DFT results

With DFT (r2SCAN), we obtain for PbThF6 in P-6m2, #187 an E_form of -3.69 eV per atom.